| Crystal | Space group | Theory | ΔEf [eV per atom] |
|---|---|---|---|
| NiK2O3 | Cmcm | r2SCAN+U | -1.2 |
| B2 TcV | - | PBEsol | -0.4 |
| NaC3 | P-3m1 | r2SCAN+rVV10 | 0.0 |
| LaBi2 | P21/c | r2SCAN+rVV10 | -0.9 |